{"compound": "La6SbTe3S2", "space_group": "C2/m, #12", "method": "r2SCAN", "lattice constant a [Å]": 7.658, "lattice constant b [Å]": 13.27, "lattice constant c [Å]": 7.856}
{"compound": "Bi2Sn4Cu5Au", "space_group": "P3m1, #156", "system": "Ag_Bi (next to 6 Cu), 1 in 6", "method": "r2SCAN", "lattice constant a [Å]": 4.230, "lattice constant c [Å]": 15.48, "mean distance from the doped site to its 6 nearest neighbours [Å]": 2.715, "change in volume per atom [%]": -1.607}
{"compound": "MoPt5", "space_group": "P-62m", "method": "r2SCAN", "lattice constant a [Å]": 4.809, "lattice constant c [Å]": 4.570, "density [g/cm³]": 19.44, "mean distance to the nearest neighbour [Å]": 2.756, "shortest distance between two atoms [Å]": 2.735}
{"compound": "Co2Y7Te2", "space_group": "Imm2, #44", "method": "r2SCAN", "lattice constant a [Å]": 3.866, "lattice constant b [Å]": 15.66, "lattice constant c [Å]": 9.565}